ordered RbI1.5Br1.5 (P2_1/m, #11) / G0W0@r2SCAN (with r2SCAN's spin-orbit coupling added) / calculated G0W0+SOC direct band gap 3.56 eV / calculated difference between the direct and fundamental band gaps (G0W0+SOC) 0.00 eV
CaPbF6 (Fm-3m) / G0W0@r2SCAN (with r2SCAN's spin-orbit coupling added) / calculated G0W0+SOC direct band gap 8.47 eV / calculated difference between the direct and fundamental band gaps (G0W0+SOC) 0.00 eV
vacancy-ordered double perovskite Cs2TeCl6 (Fm-3m) / G0W0@r2SCAN (with r2SCAN's spin-orbit coupling added) / calculated G0W0+SOC direct band gap 4.53 eV / calculated difference between the direct and fundamental band gaps (G0W0+SOC) 0.24 eV
Tl3CsF4 (Cm, #8) / G0W0@r2SCAN (with r2SCAN's spin-orbit coupling added) / calculated G0W0+SOC direct band gap 5.43 eV / calculated difference between the direct and fundamental band gaps (G0W0+SOC) 0.03 eV
BiLuBa2O6 (I4/m, #87) / G0W0@r2SCAN (with r2SCAN's spin-orbit coupling added) / calculated G0W0+SOC direct band gap 3.76 eV / calculated difference between the direct and fundamental band gaps (G0W0+SOC) 0.16 eV
AlLi3S3 (C2, #5) / G0W0@r2SCAN (without spin-orbit coupling, for such light atoms) / calculated G0W0+SOC direct band gap 6.01 eV / calculated difference between the direct and fundamental band gaps (G0W0+SOC) 0.20 eV
AlBa4SbO8 (Cmmm, #65) / G0W0@r2SCAN (with r2SCAN's spin-orbit coupling added) / calculated G0W0+SOC direct band gap 5.09 eV / calculated difference between the direct and fundamental band gaps (G0W0+SOC) 0.00 eV
Na2TeCl6 (R-3, #148) / G0W0@r2SCAN (with r2SCAN's spin-orbit coupling added) / calculated G0W0+SOC direct band gap 4.83 eV / calculated difference between the direct and fundamental band gaps (G0W0+SOC) 0.09 eV
Pb2SrCl6 (P-62m, #189) / G0W0@r2SCAN (with r2SCAN's spin-orbit coupling added) / calculated G0W0+SOC direct band gap 4.54 eV / calculated difference between the direct and fundamental band gaps (G0W0+SOC) 0.09 eV
ordered Cs0.5Rb0.5Br (R-3m, #166) / G0W0@r2SCAN (with r2SCAN's spin-orbit coupling added) / calculated G0W0+SOC direct band gap 7.14 eV / calculated difference between the direct and fundamental band gaps (G0W0+SOC) 0.00 eV
monoclinic WZnO4 / G0W0@r2SCAN (with r2SCAN's spin-orbit coupling added) / calculated G0W0+SOC direct band gap 4.49 eV / calculated difference between the direct and fundamental band gaps (G0W0+SOC) 0.00 eV
KAuF4 (I4/mcm) / G0W0@r2SCAN (with r2SCAN's spin-orbit coupling added) / calculated G0W0+SOC direct band gap 6.83 eV / calculated difference between the direct and fundamental band gaps (G0W0+SOC) 0.00 eV
BiCsF6 (R-3, #148) / G0W0@r2SCAN (with r2SCAN's spin-orbit coupling added) / calculated G0W0+SOC direct band gap 7.65 eV / calculated difference between the direct and fundamental band gaps (G0W0+SOC) 0.18 eV
cubic perovskite HgCsF3 / G0W0@r2SCAN (with r2SCAN's spin-orbit coupling added) / calculated G0W0+SOC direct band gap 5.67 eV / calculated difference between the direct and fundamental band gaps (G0W0+SOC) 2.37 eV
BaCl2F8 (I422, #97) / G0W0@r2SCAN (with r2SCAN's spin-orbit coupling added) / calculated G0W0+SOC direct band gap 8.01 eV / calculated difference between the direct and fundamental band gaps (G0W0+SOC) 0.13 eV
Hg3Te2I2 (R32, #155) / G0W0@r2SCAN (with r2SCAN's spin-orbit coupling added) / calculated G0W0+SOC direct band gap 2.50 eV / calculated difference between the direct and fundamental band gaps (G0W0+SOC) 0.00 eV